Formula, Space group, System, Method, Remark, Cleavage energy [J/m²]
monoclinic SnHfSSe₃, "Pm, #6", "nanosheet, 3L", r2SCAN+D3(BJ), -, 0.32
rhombohedral calcium iodide, "R-3m, #166", "nanosheet, 2L", HSE06+D3, -, 0.11
trigonal ZrHf₂S₃Se₃, "P31m, #157", "nanosheet, 3L", HSE06+D3, -, 0.26
SnGeS3, P21/c, "sheet, 2 layers", rev-vdW-DF2, -, 0.36
GaBNP, C2/m, "sheet, 1 layer", SevenNet-l3i5+D3(BJ) (machine-learned potential), -, 0.71
AlBiSe, P21/m, "sheet, 2 layers", r2SCAN+D3(BJ), -, 0.27
rhombohedral TiZr₃S₈, "R-3m, #166", "nanosheet, 2L", HSE06+D3, -, 0.24
rhombohedral AlSiTe, "R-3m, #166", "nanosheet, 2L", LDA+SOC, -, 0.15
trigonal LaGeI, "P-3m1, #164", "nanosheet, 1 monolayer", r2SCAN+D3(BJ)-ATM+SOC, -, 0.16
monoclinic CdPbI₄, "C2/m, #12", "nanosheet, 2L", r2SCAN+D3(BJ), -, 0.19
orthorhombic GaInS₂Se, "Cmc2₁, #36", "nanosheet, 1 monolayer", PET-OMAD-S+D3(BJ) (machine-learned potential), -, 0.50
Ge3Te4, R-3m, "sheet, 1 layer", rVV10, doubtful, 0.48